First-principles data

Crystal & Case & Method & Remark & Thermodynamic energy threshold E$_{thr}$ at 0 K [eV] \\
\hline
gas-phase dissociative electron attachment e⁻ + BMeCl → BCl + CH3⁻ & - & B2GP-PLYP-D3(BJ)//ωB97X-D3(BJ) & not checked against measurements & 2.87 \\
the gas-phase dissociative electron attachment e⁻ + SnF2Cl2 → SnF2Cl⁻ + Cl & - & CCSD(T)//ωB97X-D3(BJ) & not checked against measurements & -0.54 \\
capture of a free electron by vapor-phase P(SH)$_3$ with dissociation to P(SH)$_2$⁻ + SH & - & CCSD(T)//ωB97X-D3(BJ) & not checked against measurements & 0.84 \\
the gas-phase ion-pair formation e⁻ + Ge(OH)(dmap) → Ge(OH)⁻ + dmap⁺ (rearranged) + e⁻ & dmap: 1-dimethylamino-2-propoxo & PBE0-D3(BJ)//ωB97X-D3(BJ) & not checked against measurements & 8.54 \\
the gas-phase dissociative electron attachment e⁻ + SiCl3(NHtBu) → SiCl3 + NHtBu⁻ & - & B2GP-PLYP-D3(BJ)//ωB97X-D3(BJ) & not checked against measurements & 3.75 \\
gas-phase dissociative ionization e⁻ + RhCp(py) → RhCp⁺ + pyridine + 2 e⁻ & py: pyridine & ωB97M-V//ωB97X-D3(BJ) & not checked against measurements & 8.45 \\
gas-phase EI fragmentation BiOF + e⁻ → [BiO]⁺ + F + 2e⁻ & - & CCSD(T)//ωB97X-D3(BJ) & not checked against measurements & 11.97 \\
the gas-phase dissociative ionization e⁻ + 1-C4H8 → CH3CH2CHCH + H⁺ + 2 e⁻ & parent molecule: 1-butene & CCSD(T)//ωB97X-D3(BJ) & - & 18.31 \\
gas-phase dissociative electron attachment e⁻ + Mo(NMe2)2 → Mo(NMe2) + NMe2⁻ & - & B2GP-PLYP-D3(BJ)//ωB97X-D3(BJ) & not checked against measurements & 2.86 \\
gas-phase dissociative electron attachment e⁻ + SiCl(OMe)3 → SiCl(OMe)2⁻ + OCH3 & - & PBE0-D3(BJ)//ωB97X-D3(BJ) & not checked against measurements & 3.02 \\
gas-phase dissociative electron attachment e⁻ + Ta(NEt)Br3 → TaBr3 + NEt⁻ & - & r²SCAN-D4//ωB97X-D3(BJ) & not checked against measurements; a ground state's spin is unsure & 5.88 \\
capture of a free electron by vapor-phase RhH(CO)$_3$ with dissociation to RhH(CO)$_2$⁻ + CO & - & CCSD(T)//ωB97X-D3(BJ) & not checked against measurements & 0.19 \\
the gas-phase dissociative ionization e⁻ + RuH2(CO)4 → RuH(CO)4 + H⁺ + 2 e⁻ & - & r²SCAN-D4//ωB97X-D3(BJ) & not checked against measurements & 16.57 \\
gas-phase dissociative electron attachment e⁻ + SiMe3(NEt2) → SiMe3⁻ + NEt2 & - & CCSD(T)//ωB97X-D3(BJ) & not checked against measurements & 3.19 \\
gas-phase dissociative electron attachment e⁻ + In(OiPr) → In⁻ + OiPr & - & B2GP-PLYP-D3(BJ)//ωB97X-D3(BJ) & not checked against measurements; an atom's spin-orbit lowering may be too small & 3.36 \\
gas-phase dissociative ionization e⁻ + AuMe(PH3) → Au(PH3) + CH3⁺ + 2 e⁻ & - & B2GP-PLYP-D3(BJ)//ωB97X-D3(BJ) & not checked against measurements & 13.00 \\
gas-phase dissociative electron attachment e⁻ + TaF4(SMe) → TaF3(SMe)⁻ + F & - & PBE0-D3(BJ)//ωB97X-D3(BJ) & not checked against measurements & 4.48 \\
gas-phase DEA reaction e⁻ + CdS → Cd + S⁻ & - & CCSD(T)//ωB97X-D3(BJ) & not checked against measurements & -1.04 \\
gas-phase dissociative ionization e⁻ + FeCpH → FeCp⁺ + H + 2 e⁻ & - & PBE0-D3(BJ)//ωB97X-D3(BJ) & not checked against measurements & 9.63 \\
gas-phase dissociative electron attachment e⁻ + La(SMe)3 → La(SMe)2⁻ (rearranged) + SMe & - & r²SCAN-D4//ωB97X-D3(BJ) & not checked against measurements & 2.87 \\
gas-phase ion-pair formation e⁻ + SnH(NMe2)2 → SnH(NMe2)⁺ + NMe2⁻ + e⁻ & - & PBE0-D3(BJ)//ωB97X-D3(BJ) & not checked against measurements & 8.21 \\
gas-phase dissociative electron attachment e⁻ + GeMe2(OH)2 → GeMe2(OH) + OH⁻ & - & CCSD(T)//ωB97X-D3(BJ) & not checked against measurements & 2.93 \\
gas-phase dissociative ionization e⁻ + VO(OMe) → V(OMe) + O⁺ + 2 e⁻ & - & B2GP-PLYP-D3(BJ)//ωB97X-D3(BJ) & not checked against measurements & 20.34 \\
the gas-phase dissociative ionization e⁻ + Zn(OtBu)2 → Zn(OtBu) + OtBu⁺ (rearranged) + 2 e⁻ & - & ωB97M-V//ωB97X-D3(BJ) & not checked against measurements & 9.53 \\
reaction ZnCl$_2$(AsH$_3$)(g) + e⁻ → ZnCl(AsH$_3$)⁻(g, weakly bound fragment complex) + Cl(g) & - & CCSD(T)//ωB97X-D3(BJ) & not checked against measurements & 2.41 \\
gas-phase dissociative ionization e⁻ + nPrOH → CH3CH2CH2O + H⁺ + 2 e⁻ & parent molecule: 1-propanol & r²SCAN-D4//ωB97X-D3(BJ) & - & 17.74 \\
process RuCl4(g) + e⁻ → RuCl3(g) + Cl⁺(g) + 2e⁻ & - & r²SCAN-D4//ωB97X-D3(BJ) & not checked against measurements; a ground state's spin is unsure & 15.64 \\
gas-phase dissociative ionization e⁻ + TiCl3(NHtBu) → TiCl3⁺ + NHtBu + 2 e⁻ & - & ωB97M-V//ωB97X-D3(BJ) & not checked against measurements & 12.34 \\
gas-phase dissociative ionization e⁻ + InMeF → InMe⁺ + F + 2 e⁻ & - & ωB97M-V//ωB97X-D3(BJ) & not checked against measurements & 11.05 \\
the gas-phase dissociative electron attachment e⁻ + SnH2(OMe)2 → SnH2(OMe)⁻ + OCH3 & - & ωB97M-V//ωB97X-D3(BJ) & not checked against measurements & 1.10 \\
the gas-phase dissociative ionization e⁻ + HfCpH3 → HfH3⁺ + Cp + 2 e⁻ & - & ωB97M-V//ωB97X-D3(BJ) & not checked against measurements & 12.30 \\
gas-phase dissociative ionization e⁻ + AsH2(OSiMe3) → AsH2 + OSiMe3⁺ (rearranged) + 2 e⁻ & - & B2GP-PLYP-D3(BJ)//ωB97X-D3(BJ) & not checked against measurements & 9.40 \\